Q: What does GGA-PBEsol give for a neutral N vacancy in MgBe$_2$N$_2$ [P-3m1] (supercell size: 45 atoms, reference: pure elements)?
A: The formation enthalpy is 6.15 eV.

Task: estimate the HSE06 result for Au$_2$In$_2$SnBi [R3m].
Answer: DOS within ~0.2 eV of E$_F$ 0.283 states/eV per atom

Q: What does rVV10 give for a (0 0 1)-oriented Ca$_3$RhCu surface [Pmmn] (19.4 Å thin film) (remark: doubtful: it includes the strain energy of another functional's geometry)?
A: The γ$_{surf}$ is 0.71 J/m².

Task: estimate the HSE06 result for the (100) surface of GdCu2Ge2 [I4/mmm] (6.0 Å film).
Answer: DOS within ~0.2 eV of E$_F$ 0.372 states/eV per atom, spin polarization ratio near the Fermi energy 29.81 % and largest local magnetic moment (spin contribution) 7.298 μB

Task: estimate the rev-vdW-DF2 result for the (010) surface of Ti4CoAl3 [Cm] (7.5 Å film).
Answer: DOS within ~0.2 eV of E$_F$ 1.135 states/eV per atom

Q: What does LDA give for MgHgGePbP$_4$ [I-4]?
A: The theoretical E$_{gap}$ is 0.21 eV.

Task: estimate the GGA-PBEsol result for a (1 0 1)-oriented Ru$_2$Al$_3$ surface [I4/mmm] (12.0 Å thin film).
Answer: γ$_{surf}$ 2.75 J/m²

Task: estimate the GGA-PBEsol result for a neutral Ge vacancy (site 3 of 3) in SnGe$_3$Si$_{10}$ [Cm] (supercell of 28 atoms).
Answer: average outward displacement of the defect's nearest neighbors -0.431 Å and largest displacement magnitude among host-lattice atoms 0.638 Å